Ca/Ti co-substituted Al<sub>0.75</sub>Sc<sub>0.25</sub>N in the layered hexagonal phase, kept flat, with cation-site fractions of 8.33% and 8.33%, respectively, stress-free, one quasi-random Al28Sc12Ti4Ca4N48 cell; r²SCAN+rVV10; effective coordination number (ECN) of Ca 4.9; average first-shell bond length of Ca 2.257 angstrom; effective coordination number (ECN) of N 4.4; average first-shell bond length of N 2.020 angstrom
perovskite CaTiO3 with 2 Na for Ca and 1 O vacancy in 8 formula units, lowest arrangement found, stress-free, space group P1; r²SCAN+rVV10 (remark: not checked against measurements); ECN of Ca 7.6; maximum displacement d<sub>max</sub> of Ca from its ideal site 0.45 angstrom; average bond length d<sub>av</sub> of Ti 1.927 angstrom; d<sub>min</sub> of Ti bonds 1.816 angstrom; ECN of Ti 5.5; maximum displacement d<sub>max</sub> of Ti from its ideal site 0.24 angstrom
Ca-doped polar orthorhombic HfO<sub>2</sub> (Pca2₁) with Ca on 6.25% of cation sites and charge-compensating vacancies on 3.12% of O sites, clamped to the polar phase's (001) plane at +2% biaxial strain, in its own lowest orientation, one quasi-random Hf30Ca2O62 cell; r²SCAN+rVV10; effective coordination number (ECN) of Ca 5.9; average first-shell bond length of Ca 2.318 angstrom; effective coordination number (ECN) of Hf 6.5; average first-shell bond length of Hf 2.130 angstrom; effective coordination number (ECN) of O 3.3; average first-shell bond length of O 2.135 angstrom
antipolar o-Hf<sub>0.5</sub>Zr<sub>0.5</sub>O<sub>2</sub> (Pbca) with 6.25% Ca cation substitution compensated by 3.12% vacancies on the O sublattice, clamped to the polar phase's (111) plane at 0% biaxial strain, in its own lowest orientation, one quasi-random Hf15Zr15Ca2O62 cell; r²SCAN+rVV10; effective coordination number (ECN) of Ca 5.8; average first-shell bond length of Ca 2.314 angstrom; effective coordination number (ECN) of Hf 6.6; average first-shell bond length of Hf 2.125 angstrom; effective coordination number (ECN) of Zr 6.6; average first-shell bond length of Zr 2.146 angstrom